We ran r2SCAN+rVV10 on amorphous Si59Al41 oxynitride with 47% N (remark: a learned potential made the glass) and found that its harmonic phonon specific heat at 100 K is 0.202 J/g·K, its harmonic phonon specific heat at 150 K is 0.362 J/g·K, its harmonic phonon specific heat at 200 K is 0.506 J/g·K, its harmonic phonon specific heat at 250 K is 0.630 J/g·K, its harmonic phonon specific heat at room temperature is 0.732 J/g·K and its harmonic phonon specific heat at 400 K is 0.882 J/g·K.
When amorphous nickel-magnesium-silicon (69 at.% Ni, 12 at.% Mg and 19 at.% Si) is calculated with r2SCAN meta-GGA (remark: a learned potential made the glass), the harmonic phonon specific heat at 500 K is 0.492 J/g·K and the harmonic phonon specific heat at 600 K is 0.498 J/g·K.
We ran r2SCAN+rVV10 on amorphous Ba16.5B14Si10.7O58.8 (remark: a learned potential made the glass) and found that its harmonic phonon specific heat at 500 K is 0.556 J/g·K and its harmonic phonon specific heat at 600 K is 0.585 J/g·K.
We ran r2SCAN+rVV10 on amorphous SiCN:H (48 at.% Si, 18 at.% C, 6 at.% N and 28 at.% H, mass density 1.951 g cm⁻³) (remark: a learned potential made the glass; the alloy has partly unmixed) and found that its harmonic phonon specific heat at 500 K is 1.10 J/g·K and its harmonic phonon specific heat at 600 K is 1.17 J/g·K.
We ran r2SCAN+rVV10 on amorphous Sn25.7Zn11.5O62.8 (remark: a learned potential made the glass) and found that its harmonic phonon specific heat at 100 K is 0.172 J/g·K, its harmonic phonon specific heat at 150 K is 0.253 J/g·K, its harmonic phonon specific heat at 200 K is 0.316 J/g·K, its harmonic phonon specific heat at 250 K is 0.363 J/g·K, its harmonic phonon specific heat at room temperature is 0.397 J/g·K and its harmonic phonon specific heat at 400 K is 0.441 J/g·K.
When amorphous Fe78P17W5 is calculated with r2SCAN meta-GGA (remark: a learned potential made the glass), the harmonic phonon specific heat at 100 K is 0.228 J/g·K, the harmonic phonon specific heat at 150 K is 0.307 J/g·K, the harmonic phonon specific heat at 200 K is 0.350 J/g·K, the harmonic phonon specific heat at 250 K is 0.374 J/g·K, the harmonic phonon specific heat at room temperature is 0.389 J/g·K and the harmonic phonon specific heat at 400 K is 0.405 J/g·K.
We ran r2SCAN+rVV10 on amorphous Ti16.6Si11.4Ta4.6O67.4 (remark: a learned potential made the glass) and found that its harmonic phonon specific heat at 100 K is 0.213 J/g·K, its harmonic phonon specific heat at 150 K is 0.330 J/g·K, its harmonic phonon specific heat at 200 K is 0.425 J/g·K, its harmonic phonon specific heat at 250 K is 0.500 J/g·K, its harmonic phonon specific heat at room temperature is 0.559 J/g·K and its harmonic phonon specific heat at 400 K is 0.642 J/g·K.
When amorphous Si23La10.6B1.8O64.6 is calculated with r2SCAN+rVV10 (remark: a learned potential made the glass), the harmonic phonon specific heat at 100 K is 0.213 J/g·K, the harmonic phonon specific heat at 150 K is 0.312 J/g·K, the harmonic phonon specific heat at 200 K is 0.393 J/g·K, the harmonic phonon specific heat at 250 K is 0.458 J/g·K, the harmonic phonon specific heat at room temperature is 0.512 J/g·K and the harmonic phonon specific heat at 400 K is 0.591 J/g·K.
We ran r2SCAN meta-GGA on amorphous titanium-zirconium (53 at.% Ti and 47 at.% Zr) (remark: a learned potential made the glass; some cells are partly ordered) and found that its harmonic phonon specific heat at 100 K is 0.242 J/g·K, its harmonic phonon specific heat at 150 K is 0.299 J/g·K, its harmonic phonon specific heat at 200 K is 0.325 J/g·K, its harmonic phonon specific heat at 250 K is 0.339 J/g·K, its harmonic phonon specific heat at room temperature is 0.346 J/g·K and its harmonic phonon specific heat at 400 K is 0.355 J/g·K.
We ran r2SCAN meta-GGA on amorphous cobalt-iron-hafnium-boron (47 at.% Co, 13 at.% Fe, 13 at.% Hf and 27 at.% B) (remark: a learned potential made the glass) and found that its harmonic phonon specific heat at 500 K is 0.381 J/g·K and its harmonic phonon specific heat at 600 K is 0.389 J/g·K.
When amorphous La88Si12 oxynitride with 18% N is calculated with r2SCAN+rVV10 (remark: a learned potential made the glass), the harmonic phonon specific heat at 500 K is 0.378 J/g·K and the harmonic phonon specific heat at 600 K is 0.387 J/g·K.
We ran r2SCAN+rVV10 on amorphous Sn41Al26In18Zn15 oxide (remark: a learned potential made the glass) and found that its harmonic phonon specific heat at 100 K is 0.173 J/g·K, its harmonic phonon specific heat at 150 K is 0.262 J/g·K, its harmonic phonon specific heat at 200 K is 0.335 J/g·K, its harmonic phonon specific heat at 250 K is 0.390 J/g·K, its harmonic phonon specific heat at room temperature is 0.431 J/g·K and its harmonic phonon specific heat at 400 K is 0.485 J/g·K.